DFT results

Crystal  Symmetry  System  Functional  Remark  Result
bare α-Al2O3(0001)  -  reaction WCl5 → WCl4* + Cl* (dissociative adsorption), calculated in a cell of 1.37 square nanometers  r2SCAN+rVV10  not checked against measurements; includes a rearrangement of the surface  adsorption energy before reaction (negative if bound) -3.15 eV
amorphous ternary oxide containing indium and gallium in a mole ratio of 1 to 2  -  O atom (neighbours Ga at 1.87 Å (which has 5 O), In at 2.15 Å (6 O), Ga at 2.17 Å (5 O), In at 2.23 Å (5 O); 2.48 Å from the defect) at interstitial H (charge -1; as H on metal; nearest metals In at 1.8 Å, In at 2.0 Å, Ga at 2.7 Å, Ga at 2.9 Å and Ga at 3.0 Å)  r2SCAN meta-GGA  such values missed their lab check; a learned potential made the glass; usually not the lowest form at this charge  quadrupole coupling C_Q of ¹⁷O -2.47 MHz; field-gradient asymmetry η 0.40
amorphous 3:1:1 indium-gallium-zinc oxide  -  In atom (with a share of the trapped electrons; neighbours O at 2.14, 2.15, 2.16 and 2.25 Å; nearest metal Zn at 2.55 Å; 2.93 Å from the defect) at interstitial H (charge -1; as a hydroxyl; nearest metals Ga at 2.5 Å, In at 2.7 Å, Ga at 2.7 Å, In at 2.9 Å and Ga at 3.1 Å)  LAK ΔSCF on r2SCAN geometries  not checked against measurements; a learned potential made the glass; it may ionize in a larger cell; metals trap two of the electrons, and in HSE06 such forms are almost never as stable as charge +1; includes a lasting rearrangement of the glass; without the cell's charged background, about 0.2 eV higher per unit of positive charge  core-level In 3d binding-energy shift (relative to its element's mean in the defect-free film) -0.53 eV
Ni2Al3  P-3m1, trigonal  Y diffusion via vacancies, substitutional on the Al site, paired with V_Al  r2SCAN meta-GGA  this method missed its lab check  activation energy of diffusion at a fixed vacancy concentration 0.48 eV
dimolybdenum carbide  Pbcn, orthorhombic  Sn dopant on a C site (SnC)  PBEsol on r2SCAN geometries  not checked against measurements  solution energy (against bulk Sn and diamond) 7.52 eV
dissociation of adsorbed Si3H8 into adsorbed SiH3SiH2 and SiH3 on Co/Si-terminated CoSi(100) with 0.6 1,4-diisopropyl-1,4-diazabutadiene (iPr-dad) per nm² already adsorbed  -  1.56 nm² cell, iPr-dad: 1,4-diisopropyl-1,4-diazabutadiene  optB88-vdW//rev-vdW-DF2  the same calculation in rev-vdW-DF2 missed its lab check on clean surfaces' barriers; the clean surface's value is doubtful; the clean surface's cell may differ in width  energy of the transition state less that on the clean surface, both relative to the gas -0.09 eV
borophosphosilicate glass with three B and two P to 14 Si (modelled as Si28B6P4O75)  -  reaction B-O + CH3OH → B-OCH3 + H-O of one molecule with one B-O bond, at one 1.36 Å bond picked as typical, with the attacked B bonded to 3 O, and the leaving O to 1 B and 1 Si at an angle of 124° to the bond, at the transition state  r2SCAN+rVV10  the glass is a bond-switching model  imaginary wavenumber with the rest of the glass held still 939 cm-1; distance from the attacked B to the leaving O 1.64 Å; distance from the attacked B to the molecule's O 1.56 Å; distance from the molecule's O to the transferred H 1.29 Å; distance from the leaving O to the transferred H 1.15 Å
interstitial O near the interface of Al2O3 on cation-terminated In0.5Ga0.5As(001)  -  0.8 Å into the In0.5Ga0.5As from interface 2, the lower cation-terminated (001) face of In0.5Ga0.5As against Al2O3, bonded to 1 As + 1 In at charge 0, bonded to 1 Ga + 2 In at charge -2  HISS  one site in one model; the same calculation in HSE06 missed its lab check  effective correlation energy U (charge -1) -2.22 eV
amorphous ternary oxide containing indium and zinc in a mole ratio of 2 to 1  -  O atom (bonded to 4 Zn; 3.66 Å from the defect) at interstitial H (charge +1; as a hydroxyl; nearest metals In at 2.6 Å, In at 2.7 Å, In at 3.0 Å, In at 3.1 Å and In at 3.1 Å)  r2SCAN meta-GGA  not checked against measurements; a learned potential made the glass; includes a lasting rearrangement of the glass; without the cell's charged background, about 0.2 eV higher per unit of positive charge; with the core hole its sign may differ  initial-state O 1s binding-energy shift (relative to its element's mean in the defect-free film) -0.04 eV; initial-state O 1s binding-energy shift (relative to the same atom without the defect) -0.02 eV
GaSb (F-43m) with 6.25% of the Sb atoms replaced by Ge (1.1×10²¹ cm⁻³)  -  non-SOC calculation, ordered array of charge-neutral dopants, undoped r2SCAN+rVV10 cell parameters  r2SCAN meta-GGA  the same calculation in HSE06 missed its lab check  calculated change in the band gap (undoped host with as many holes in jellium) 0.001 eV; rise of the absorption edge (undoped host with as many holes in jellium) 0.710 eV; optical effective mass (undoped host with as many holes in jellium) 0.350 m_e; unscreened plasma energy (undoped host with as many holes in jellium) 2.08 eV
bare GaSb(110)  -  reaction Sb(CH3)3(g) → Sb(CH3)2* + CH3* (dissociative adsorption; Sb(CH3)2 goes to the Sb atom and CH3 to the Ga atom) at two bonded surface atoms (bare Ga and bare Sb), cell cross-section 1.58 nm² parallel to the surface  RPBE//r2SCAN+rVV10  r2SCAN+rVV10 missed its lab check on barriers; a higher saddle may lie on the way  activation barrier (from the adsorbed state) 1.78 eV; transition-state energy (relative to the separated reactants) 1.67 eV; reverse barrier 1.93 eV
elementary step AlCl3(ads) + CuI(ads) → AlCl3I(ads) + Cu(ads) on η2-CuAl(001) (Al/Cu termination, axes b < c < a)  -  -  harmonic transition-state theory on RPBE//rev-vdW-DF2  the barrier may be too low, as DFT didn't follow the whole path  log10 of the forward rate constant in s⁻¹ (200 °C, per site at unit coverages) -5.6; log10 of the forward rate constant in s⁻¹ (300 °C, per site at unit coverages) -2.4; log10 of the forward rate constant in s⁻¹ (400 °C, per site at unit coverages) -0.2; log10 of the backward rate constant in s⁻¹ (300 °C, per site at unit coverages) 5.8